Simulation summary

r²SCAN+rVV10 gives Sn2Te3 [Pnma] a density of 6.27 g/cm³, an energy above competing phases of 42 meV/atom, a cohesive energy of 3.05 eV/atom and a states at Fermi level of 0.12 per eV per atom.
DFT-r2SCAN gives AuAgO2 [P2_1/c] a density of 9.67 g/cm³, an energy above competing phases of -45 meV/atom and a cohesive energy of 3.22 eV/atom.
optB86b-vdW predicts that Hf2AsTe2 [R-3m] has a density of 8.97 g/cm³, an energy above competing phases of -17 meV/atom and a states at Fermi level of 0.33 per eV per atom.
r²SCAN+rVV10 gives Ga2InP3 [Cc] a density of 4.42 g/cm³, an energy above competing phases of 14 meV/atom and a cohesive energy of 3.67 eV/atom.
DFT-r2SCAN gives Mn4Sr7O15 [P2_1/c] a density of 5.26 g/cm³ and a cohesive energy of 5.37 eV/atom.
DFT-PBEsol gives WInO4 [P-1] a density of 8.42 g/cm³ and an energy above competing phases of 72 meV/atom.
DFT-r2SCAN gives ScGaN2 [Pna21] a density of 4.64 g/cm³, an energy above competing phases of 188 meV/atom and a cohesive energy of 5.34 eV/atom.
r²SCAN+rVV10 gives NH4CdCl3-type PbRbI3 a density of 5.28 g/cm³, an energy above competing phases of -15 meV/atom and a cohesive energy of 2.81 eV/atom.
r²SCAN+rVV10 predicts that nevskite (BiSe) [P-3m1] has a density of 7.96 g/cm³, an energy above competing phases of 5 meV/atom, a cohesive energy of 2.98 eV/atom and a states at Fermi level of 0.06 per eV per atom. As measured, it has a density of 8.31 g/cm³ (nevskite).
DFT-r2SCAN predicts that Gd3GaO6 [Cmc21] has a density of 7.64 g/cm³, an energy above competing phases of -9 meV/atom and a cohesive energy of 6.54 eV/atom.
DFT-r2SCAN predicts that Ba4Te3 [I-43d] has a density of 5.47 g/cm³, an energy above competing phases of 112 meV/atom, a cohesive energy of 3.84 eV/atom and a states at Fermi level of 0.66 per eV per atom.
DFT-r2SCAN predicts that In5Ge [Cmmm] has a density of 7.03 g/cm³, a cohesive energy of 2.54 eV/atom and a states at Fermi level of 0.44 per eV per atom.
DFT-r2SCAN gives PdTa44B90 [C2/m] a density of 12.19 g/cm³, a cohesive energy of 7.41 eV/atom and a states at Fermi level of 0.30 per eV per atom.
DFT-r2SCAN gives SnHgAg2TeSe3 [P1] a density of 6.31 g/cm³, an energy above competing phases of 7 meV/atom and a cohesive energy of 2.68 eV/atom.
DFT-r2SCAN predicts that CaAu2O4 [I41/a] has a density of 9.09 g/cm³, an energy above competing phases of -215 meV/atom and a cohesive energy of 4.14 eV/atom.
DFT-r2SCAN gives MgV2O4 [I41/amd] a density of 4.27 g/cm³, an energy above competing phases of -24 meV/atom and a cohesive energy of 5.97 eV/atom. In the lab, MgV2O4 (spinel, Fd-3m) shows a density of 4.246 g/cm³ (X-ray density).